slab of GaN(0001) passivated with NH2 on ¾ of its uppermost Ga atoms and NH3 on the remaining ¼, etch step *Ga + *NH2 + HBr(g) → *Ga-Br + NH3(g) (HBr turning NH2 into NH3), cell area 1.05 nm²; r2SCAN+rVV10 (remark: not checked against measurements; a higher saddle may lie on the way; the polar slab has an unscreened field; the saddle covers only a later part of the step; the saddle covers only part of the step; the saddle may be that of another motion); reverse activation barrier relative to the adsorbed products: 0.87 eV
B on Si's site with added H near the interface of pseudomorphic Si0.75Ge0.25 on Si(001), Si0.75Ge0.25 side of interface 1, d = 0.7 Å; HISS (remark: one site in one model; not checked against measurements); passivation reaction energy relative to H2 molecules, with the Fermi level at Si0.75Ge0.25 midgap (negative if exothermic): 0.56 eV
amine-functionalized monoclinic HfO2(001) (3.8 bridging NH2 per nm², 3.8 bridging OH per nm²), band of the bend of OH bonded to two Hf (the 2nd highest in wavenumber of 3 such; one mode per cell) at the reacting site after the step N-H* + HfCl4 → N-HfCl3* + HCl, simulation cell of 1.1 nm²; r2SCAN+rVV10 (remark: such values missed their lab check in r2SCAN+rVV10; the product may have lower forms); vibrational frequency in the harmonic approximation: 1227 1/cm; harmonic wavenumber ν̃ of the deuterated analogue (D instead of H): 886 1/cm
solid Cr(C20H30Si) (C20H30Si has SMILES Cc1c(C)c(C)[c-]([Si](C)(C)[c-]2c(C)c(C)c(C)c2C)c1C), 4 formula units per primitive cell of the P-1 molecular crystal; PBE0-D4//rev-vdW-DF2 (remark: the same calculation in rev-vdW-DF2 missed its lab check on differences between like compounds); static sublimation energy without vibrational contributions: 108.0 kJ/mol; latent heat of sublimation at 298 K, estimated by subtracting 2RT from the static energy: 103.1 kJ/mol; D4 dispersion correction to the static sublimation energy: 128.9 kJ/mol
Si, Au–Si complex (Au(Si)–Si(i)), energetically preferred configuration in each charge state; HSE06; relaxation volume in charge state -1 with the Fermi level at the valence band maximum: 14.7 Å3; relaxation volume of the defect with charge -1, electron chemical potential at the CBM: 17.5 Å3; formation energy shift per percent of tensile biaxial (001) strain, q = -1, at EF = EV: -113 meV/%; dE_f/dε for uniaxial stress ∥ [110] (ε > 0 in tension, q = -1, EF = E_VBM, min. over orientations): -92 meV/%; max ∂E_form/∂ε for [110] uniaxial stress, tension positive, maximum taken over orientations, charge state q = -1, εF = VBM: -14 meV/%
β-Si3N4(0001) terminated by 6.0 NH2 and 6.0 NH per nm², dosed with 5.3 HCl per nm², one impact of a neutral 25 eV Ar atom, incident along the normal, on a line that passes 1.56 Å from Cl 2.5 Å above the top and 0.60 Å from H 0.7 Å above the top, slab at 0 K; r2SCAN molecular dynamics (remark: one trajectory, not a mean); maximum recoil energy of any N target atom: 1.09 eV; maximum recoil energy of any H target atom: 0.56 eV; maximum recoil energy of any Cl target atom: 7.19 eV
scandium and vanadium co-doped ZrO2, antipolar orthorhombic phase (Pbca), at 3.12% and 3.12% of cation sites, respectively, cell and ions relaxed to zero stress, single Zr30ScVO64 SQS cell; r2SCAN (remark: not checked against measurements); total energy difference with respect to the polar Pca2_1 polymorph: 1.9 meV per formula unit
amorphous In-Ga-Zn oxide (In:Ga:Zn = 1:4:1), O atom (bonded to 3 Ga and 1 Zn; 3.91 Å from the defect) at an O vacancy (charge +2; the missing O was bonded to 1 In and 3 Ga; nearest metals Ga at 2.1 Å, Ga at 2.2 Å, Ga at 2.3 Å, In at 2.5 Å and Ga at 3.1 Å); r2SCAN (remark: such values missed their lab check; a learned potential made the glass; includes a lasting rearrangement of the glass); electric quadrupole coupling constant C_Q of the O-17 nucleus: 2.17 MHz; quadrupolar asymmetry parameter ηQ: 0.39